Calculated properties

Calculations on Ba$_{2}$RuTaO$_{6}$ [Fm$\bar{3}$m] with r²SCAN yield a net moment of 0.10 μB/atom.
With rVV10, we obtain for VOCl [Pmmn] (biaxially strained by +0.75% in the (001) plane) a net moment of 0.67 μB/atom.
Calculations on Ti2AgCu3Al2 [Pm] (-4.5% biaxial strain in the (010) plane) with PBE yield a net moment of 0.01 μB/atom.
Calculations on FePd [P$\bar{6}$m2] with PBE yield a net moment of 1.56 μB/atom. Experiment gives FePd (disordered fcc, Fm-3m) a saturation moment per atom of 1.5 μB (298 K, atomically disordered).